When LiNpClF4 (space group C2/m) is calculated with r2SCAN shifted to the HSE06 gap, the optical absorption edge at 1 μm⁻¹ (direct transitions only) is 3.85 eV, the theoretical optical absorption onset relative to Eg is 0.25 eV, the optical absorption edge at 10 μm⁻¹ (direct transitions only) is 5.66 eV, the absorption coefficient at 589 nm from direct transitions is 0.00 per μm and the ideal PCE at 0.5 μm absorber thickness (direct transitions only) is 0.3 %.

We ran r2SCAN+U shifted to the HSE06 gap on KAlVF6 (space group Imma) and found that its optical absorption edge at 1 μm⁻¹ (direct transitions only) is 5.19 eV, its theoretical optical absorption onset relative to Eg is 1.66 eV, its optical absorption edge at 10 μm⁻¹ (direct transitions only) is 9.67 eV, its absorption coefficient at 589 nm from direct transitions is 0.00 per μm and its ideal PCE at 0.5 μm absorber thickness (direct transitions only) is 0.0 %.

When Ac2CdTcO6 (space group C2/m) is calculated with r2SCAN meta-GGA, the theoretical Eg is 2.06 eV.

When Cr2ZnC (space group P63/mmc) is calculated with r2SCAN meta-GGA, the EFG tensor eigenvalue Vzz for Cr is 1.09 ×10²¹ V/m², the asymmetry parameter of the electric field gradient at Cr is 0.69, the Cr quadrupolar coupling magnitude is 3.97 MHz, the max. NQR freq. (Cr) is 2.13 MHz, the EFG tensor eigenvalue Vzz for Zn is -6.62 ×10²¹ V/m² and the asymmetry parameter of the electric field gradient at Zn is 0.04.

We ran r2SCAN meta-GGA on Ca3Cu2Sn3 (space group C2/m) and found that its Cu 3d PDOS per atom integrated over occupied states is 9.8, its EF-referenced center of mass of the occupied Cu 3d partial DOS is -3.47 eV, its Sn 5s PDOS per atom integrated over occupied states is 1.7, its EF-referenced center of mass of the occupied Sn 5s partial DOS is -7.44 eV, its Sn 5p PDOS per atom integrated over occupied states is 3.6 and its EF-referenced center of mass of the occupied Sn 5p partial DOS is -2.43 eV.

We ran r2SCAN meta-GGA on Y6Cu2In (space group Immm) and found that its ρλ figure of merit along the worst transport axis is 46.8 ×10⁻¹⁶ Ω m² and its spin polarisation of the current is 11 %.

We ran r2SCAN meta-GGA on ZrCuZn11 (space group C2/m) and found that its enthalpy of formation is -0.18 eV atom⁻¹.

We ran r2SCAN meta-GGA on Hf3CuAl3Ge2 (space group P-62m) and found that its real part of the dielectric constant at a wavelength of 633 nm is 8.2 and its imaginary permittivity ε″ at 633 nm is 25.

We ran r2SCAN meta-GGA on Na3Li(CO3)2 (space group C2/m) and found that its me* (15° from [101]) is 0.63 mₑ, its electron effective mass along [010] is 0.69 mₑ and its me* (9° from [10−1]) is 0.72 mₑ.

We ran r2SCAN meta-GGA on EuGd2O4 (space group Fd-3m) and found that its Gd 4f PDOS per atom integrated over occupied states is 7.1, its VBM-referenced center of mass of the occupied Gd 4f partial DOS is -5.38 eV, its O 2p PDOS per atom integrated over occupied states is 4.9 and its VBM-referenced center of mass of the occupied O 2p partial DOS is -4.97 eV.

We ran r2SCAN meta-GGA on Mg7Ag2Zn2 (space group Imm2) and found that its shortest Mg–Zn distance is 2.72 Å and its shortest Mg–Ag distance is 2.77 Å.

We ran HSE06 hybrid DFT on C5H11ClN4O (space group P21) and found that its theoretical Eg is 5.32 eV.

When NaV2Cl6 (space group C2/m) is calculated with r2SCAN+U, the imaginary part of the interband dielectric function at 3 eV is 0.42 and the imaginary part of the interband dielectric function at 5 eV is 0.70.

When La3In3Al (space group C2/m) is calculated with r2SCAN meta-GGA, the In 5p PDOS per atom integrated over occupied states is 2.2, the EF-referenced center of mass of the occupied In 5p partial DOS is -1.67 eV, the Al 3p PDOS per atom integrated over occupied states is 2.1 and the EF-referenced center of mass of the occupied Al 3p partial DOS is -2.46 eV.

When SrMnFeAs2 (space group I-4m2) is calculated with r2SCAN meta-GGA, the EFG tensor eigenvalue Vzz for Sr is 2.40 ×10²¹ V/m², the asymmetry parameter of the electric field gradient at Sr is 0.20, the Sr quadrupolar coupling magnitude is 17.7 MHz, the max. NQR freq. (Sr) is 2.94 MHz, the EFG tensor eigenvalue Vzz for Mn is 3.47 ×10²¹ V/m² and the asymmetry parameter of the electric field gradient at Mn is 0.10.

We ran r2SCAN+rVV10 on Sr3Au2Zn2Sb4 (space group P-3m1) and found that its imaginary part of the interband dielectric function at 0.5 eV is 8.6, its imaginary part of the interband dielectric function at 0.75 eV is 4.4, its imaginary part of the interband dielectric function at 1 eV is 3.9, its imaginary part of the interband dielectric function at 1.25 eV is 3.6, its imaginary part of the interband dielectric function at 1.5 eV is 3.7 and its imaginary part of the interband dielectric function at 2 eV is 13.